First-principles data

PET-OMAD-S (machine-learned potential) gives Sc4HfN5 in #71 (remark: without LO-TO splitting) a maximum zone-center phonon frequency (no LO-TO splitting) of 581 cm^-1. optB86b-vdW predicts that ZrTe3 in #11 has an electronic DOS in a window of about ±0.4 eV centered on the Fermi energy of 0.310 states/eV per atom. optB88-vdW gives Pt2Se3Te in P2/m an electronic DOS in a window of about ±0.4 eV centered on the Fermi energy of 0.305 states/eV per atom. DFT-r2SCAN predicts that RbScS2 in #166 has a computed energy gap of 2.13 eV. DFT-r2SCAN predicts that Bi substituting for Sn in Cu2ZnSnS4 in I-4 (1 in 5) has an a of 5.435 Å, a lattice parameter c of 10.88 Å, an average distance from the dopant site to its 4 nearest neighbors of 2.647 Å and a per-atom volume change ΔV/V_0 of 1.313 %. PBEsol+DMFT predicts that neutral oxygen at an interstitial site (O_i) in ZrMnZn4 in #216 (24-atom simulation cell) has a largest long-lived d-shell local moment in the paramagnetic state of 2.457 Bohr magnetons and an instantaneous d-shell moment (maximum over sites) of 2.975 Bohr magnetons. r2SCAN+rVV10 gives Zr2Ti2CrN5(110) surface in #139 (8.7 Å thick film) an E_vac − E_F of 2.57 eV. DFT-HSE06 gives nitrogen substituting for oxygen (N_O) (site 3 of 4) in Li2CrO4 in #148 (1 out of 24) an a of 14.02 Å, a lattice parameter c of 9.371 Å, a d_avg (doped site to nearest atom) of 1.677 Å and a per-atom volume change ΔV/V_0 of 0.729 %. PBEsol+SOC predicts that SmCo2Si2 in #139 has an electronic DOS in a window of about ±0.2 eV centered on the Fermi energy of 1.944 states/eV per atom, a maximum site-projected spin moment of 5.255 Bohr magnetons and a maximum absolute local orbital moment of 1.786 Bohr magnetons. r2SCAN+rVV10 gives bismuth substituting for gallium (Bi_Ga) in cubic GaN (1 out of 27) a computed maximum gap around the Fermi energy of 1.114 eV and a computed gap between the highest occupied and lowest unoccupied levels of 0.496 eV. As measured, undoped GaN (zincblende, F-43m) has a band gap of 3.23 eV (direct, modulated photoreflectance). DFT-HSE06 gives Ag2AlGaS2Te2 in #5 a computed energy gap of 1.83 eV. PET-OMAD-S (machine-learned potential) gives a neutral missing niobium atom (V_Nb) in Zr2Nb in #129 (supercell of 24 atoms, under niobium-rich conditions) a formation energy E_f of 1.90 eV.